Ga3InP2Sb2 (space group No. 115)
functional: PBEsol
formation energy from the elements: -0.17 eV atom⁻¹